DFT results

We ran derived from HSE06 and from the Bethe-Salpeter equation (on r2SCAN's bands) on CsBi(SO4)2 (P-3) and found that its S1 exciton transition energy (minimum direct HSE06 gap − Eb) is 4.60 eV.